DFT results

With r²SCAN, we obtain for Ba3 Br1 H5 [Cmcm] an energy separation ΔE to the next valence band of 0.12 eV.
Calculations on Ga1 K3 Te3 [P2<sub>1</sub>/c] with r2SCAN+rVV10 yield an energy separation ΔE to the next valence band of 0.00 eV.
Calculations on C<sub>3</sub>H<sub>10</sub>N<sub>2</sub>O<sub>3</sub> [P2<sub>1</sub>/c] with r2SCAN+rVV10 yield an energy separation ΔE to the next valence band of 0.00 eV.
With r²SCAN, we obtain for ZnSnP4O12 [C2/c] an energy separation ΔE to the next valence band of 0.00 eV.
With r2SCAN+rVV10, we obtain for C16H10N4O8Zn2 [P21/c] an energy separation ΔE to the next valence band of 0.08 eV.
With r2SCAN+rVV10, we obtain for Na2Li2TiSe4 [I-42m] an energy separation ΔE to the next valence band of 0.00 eV.
With r²SCAN, we obtain for Ag1 Mo1 O4 Tl1 [P2<sub>1</sub>/m] an energy separation ΔE to the next valence band of 0.13 eV.
Calculations on Li1 O2 Pd1 [P-1] with r²SCAN yield an energy separation ΔE to the next valence band of 0.41 eV.
Calculations on Ba2 Cu2 Hf1 S5 [C2/m] with r²SCAN yield an energy separation ΔE to the next valence band of 0.09 eV.
With r2SCAN+rVV10, we obtain for C<sub>24</sub>H<sub>38</sub>N<sub>2</sub>O<sub>4</sub> [P-1] an energy separation ΔE to the next valence band of 0.12 eV.
Calculations on Ba2 Hf1 S3 Se1 [Immm] with r2SCAN+rVV10 yield an energy separation ΔE to the next valence band of 0.00 eV.
Calculations on C₂H₈B₂F₆LiNO [Cmcm] with r2SCAN+rVV10 yield an energy separation ΔE to the next valence band of 0.07 eV.